Simulation summary

When CsH2P (Amm2, no. 38) is calculated with PBEsol, the mean electronic relative permittivity is 4.226 and the long-wavelength refractive index (mean over directions) is 2.056. We ran PBEsol on K2Sr2AsP (P-4m2) (remark: doubtful) and found that its mean electronic relative permittivity is 5.793 and its long-wavelength refractive index (mean over directions) is 2.407. When YSc2AlInN5 (Cm, no. 8) is calculated with PBEsol, the mean electronic relative permittivity is 9.061 and the long-wavelength refractive index (mean over directions) is 3.010. We ran PBEsol on LiAgZnSiSe4 (I-4) (remark: doubtful) and found that its mean electronic relative permittivity is 6.978 and its long-wavelength refractive index (mean over directions) is 2.642. We ran r2SCAN+D3(BJ)-ATM on Sr2SnO4 (Cmce) and found that its mean electronic relative permittivity is 3.633 and its long-wavelength refractive index (mean over directions) is 1.906. When CsKAgSb (P21/m, no. 11) is calculated with PBEsol (remark: doubtful), the mean electronic relative permittivity is 7.402 and the long-wavelength refractive index (mean over directions) is 2.721. We ran LDA on Cs2NaIrCl6 (Fm-3m, no. 225) (remark: doubtful) and found that its mean electronic relative permittivity is 3.362 and its long-wavelength refractive index (mean over directions) is 1.833. When RaSrBr4 (R-3m, no. 166) is calculated with SG4, the mean electronic relative permittivity is 3.281, the long-wavelength refractive index (mean over directions) is 1.811 and the birefringence (extraordinary less ordinary index) is 0.000. When KBaBi (F-43m, no. 216) is calculated with AM05 (remark: doubtful), the mean electronic relative permittivity is 6.815 and the long-wavelength refractive index (mean over directions) is 2.611. We ran PBEsol on Cs4ZnSb2 (R-3m) (remark: doubtful) and found that its mean electronic relative permittivity is 5.420, its mean lattice thermal conductivity at 300 K is 0.496 W/(m K), its lattice thermal conductivity across the c axis at 300 K is 0.528 W/(m K), its lattice thermal conductivity along the c axis at 300 K is 0.431 W/(m K), its mean lattice thermal conductivity at 300 K with a single isotope of each element is 0.495 W/(m K) and its long-wavelength refractive index (mean over directions) is 2.328. We ran PBEsol on Sc2SnSe4 (Fd-3m) (remark: doubtful) and found that its mean electronic relative permittivity is 15.21, its mean lattice thermal conductivity at 300 K is 1.077 W/(m K), its mean lattice thermal conductivity at 300 K with a single isotope of each element is 1.083 W/(m K) and its long-wavelength refractive index (mean over directions) is 3.900. We ran PBEsol on Li3NbO4 (I4/mmm, no. 139) (remark: doubtful) and found that its mean electronic relative permittivity is 4.925 and its long-wavelength refractive index (mean over directions) is 2.219. When CaTlO6Cl (P312, no. 149) is calculated with PBEsol (remark: doubtful), the mean electronic relative permittivity is 4.483 and the long-wavelength refractive index (mean over directions) is 2.117. When BaYAgSTeSe (Cmc21, no. 36) is calculated with r²SCAN, the mean electronic relative permittivity is 6.797 and the long-wavelength refractive index (mean over directions) is 2.607. When MgCdSi2As4 (I-4) is calculated with PBEsol (remark: doubtful), the mean electronic relative permittivity is 11.90 and the long-wavelength refractive index (mean over directions) is 3.450. When NaRhTe2 (R-3m, no. 166) is calculated with PBEsol (remark: doubtful), the mean electronic relative permittivity is 20.78, the mean lattice thermal conductivity at 300 K is 2.172 W/(m K), the lattice thermal conductivity across the c axis at 300 K is 2.864 W/(m K), the lattice thermal conductivity along the c axis at 300 K is 0.787 W/(m K), the mean lattice thermal conductivity at 300 K with a single isotope of each element is 2.183 W/(m K) and the long-wavelength refractive index (mean over directions) is 4.558. When HgPb3STe3 (R3m) is calculated with PBEsol (remark: doubtful), the mean electronic relative permittivity is 10.35 and the long-wavelength refractive index (mean over directions) is 3.218. When LiInP (P-3m1, no. 164) is calculated with PBEsol (remark: doubtful), the mean electronic relative permittivity is 10.35, the mean lattice thermal conductivity at 300 K is 7.576 W/(m K), the lattice thermal conductivity across the c axis at 300 K is 7.629 W/(m K), the lattice thermal conductivity along the c axis at 300 K is 7.468 W/(m K), the mean lattice thermal conductivity at 300 K with a single isotope of each element is 7.594 W/(m K) and the long-wavelength refractive index (mean over directions) is 3.217. When Cd4MgS4Se (R3m) (+2.4% biaxial strain in the (11-20) plane) is calculated with r²SCAN (remark: doubtful), the mean electronic relative permittivity is 5.327 and the long-wavelength refractive index (mean over directions) is 2.308. We ran PBEsol on K3BAsP (Cc) and found that its mean electronic relative permittivity is 4.662 and its long-wavelength refractive index (mean over directions) is 2.159. We ran EV93 on B2PAs (I-42d) (-4.5% uniaxial strain along [110], other dimensions held) (remark: doubtful) and found that its mean electronic relative permittivity is 9.426 and its long-wavelength refractive index (mean over directions) is 3.070. We ran PBEsol on AuNO3 (R-3c, no. 167) (remark: doubtful) and found that its mean electronic relative permittivity is 7.382 and its long-wavelength refractive index (mean over directions) is 2.717. When HfSeH2 (R3m, no. 160) is calculated with PBEsol (remark: doubtful), the mean electronic relative permittivity is 20.81 and the long-wavelength refractive index (mean over directions) is 4.562. We ran r²SCAN on Mg2Cd2S3Se (Cm, no. 8) and found that its mean electronic relative permittivity is 4.639 and its long-wavelength refractive index (mean over directions) is 2.154.